Calculated properties

Within DFT (PBEsol), SrGaB2O6 [R-3, #148] is found to have a lowest optical phonon at the zone centre (negative if imaginary) of 122.5 cm⁻¹. In2Ga2AsP2Sb [P2] (at 0.5 GPa) was studied in DFT (PBEsol), where its calculated band gap equals 0.00 eV. Within DFT-LDA, Mo3S3Se2Te [Cm] is found to have a calculated band gap of 0.79 eV. Within N12, CuIrS2 [P21/m, #11] (remark: doubtful) is found to have a mean electron effective mass of 0.36 m_e. Within rVV10, Ca4O4Br3Cl [Cm, #8] is found to have a volume of 21.3 Å³/atom. K2NaLiZn2Se4 [C222, #21] was studied in DFT-LDA, where its volume equals 22.6 Å³/atom. InGa2AsSb2 [P3m1, #156] (ε_biax = -3% in the (10-10) plane) was studied in HISS, where its volume equals 27.2 Å³/atom. PdNiGeSi [Pmn21, #31] was studied in PET-OMat-S (machine-learned potential) (remark: without LO-TO splitting), where its highest zone-center phonon frequency equals 399 cm-1. Within PET-OMat-S (machine-learned potential), SrPb2Bi [P4/mmm, #123] (ε_biax = -1.6% in the (110) plane) (remark: without LO-TO splitting) is found to have a highest zone-center phonon frequency of 121 cm-1. Within HSE06 hybrid DFT, ZrIn3 [Fmmm] is found to have a volume of 22.3 Å³/atom. Within r2SCAN meta-GGA, Y2SiGe3 [C2221] is found to have a calculated band gap of 0.00 eV. Within DFT (PBEsol), Mn2NiMoO6 [R3, #146] (remark: doubtful: the cell is unstable against strain in DFT) is found to have an elastic constant C11 of 95.54 GPa, an elastic constant C12 of 77.93 GPa, an elastic constant C13 of 86.90 GPa, an elastic constant C33 of 228.5 GPa and an elastic constant C44 of 7.17 GPa. Within r²SCAN+D4, RbHS [P21/m, #11] is found to have a lowest optical phonon at the zone centre (negative if imaginary) of 35.85 cm⁻¹, a mean electronic relative permittivity of 2.672 and a long-wavelength refractive index (mean over directions) of 1.635. Hf2Ti2Al3 [P6/mmm, #191] was studied in mBEEF, where its volume equals 17.5 Å³/atom. Within rVV10, Sr2TeBr2 [R-3m, #166] (uniaxial [0001] strain of +1.5%) is found to have an energy relative to the unstrained cell of 0.434 meV/atom and a uniaxial stress, positive in tension of 0.249 GPa. AgGa2BiSe2 [I-4m2] was studied in DFT-LDA (remark: doubtful: it includes the strain energy of another functional's geometry), where its formation energy equals -0.14 eV/atom. Mg3BN3 [P4/mmm, #123] (uniaxial [001] strain of -1.2%) was studied in r2SCAN meta-GGA, where its mean transverse strain equals 0.213 %. CuHgGaTe3 [Cm, #8] was studied in PET-OMAD-S (machine-learned potential), where its volume equals 29.3 Å³/atom. ZrSe [P4/nmm] was studied in r2SCAN meta-GGA, where its volume equals 20.9 Å³/atom. Ba2Sb2O7 [Imma, #74] was studied in HSE06 hybrid DFT, where its density equals 6.467 g/cm³, its mean distance to the nearest neighbour equals 2.076 Å, its lattice constant a equals 7.662 Å, its lattice constant b equals 10.60 Å, its lattice constant c equals 7.972 Å and its mean distance from the Ba site to its 8 nearest neighbours equals 2.753 Å. fluorite-type PtSn2 [Fm-3m] was studied in DFT (PBEsol), where its lowest optical phonon at the zone centre (negative if imaginary) equals 130.2 cm⁻¹. PdAuCuZn [Pmmm, #47] was studied in HSE06 hybrid DFT, where its calculated band gap equals 0.00 eV. Within DFT-LDA, MgCdTe2 [R3m, #160] is found to have a calculated smallest direct gap of 1.079 eV. Within GLLB-SC, Sr2MgSe3 [P-3m1, #164] (in the unit cell of Sr2MgS3) is found to have a calculated band gap of 3.66 eV.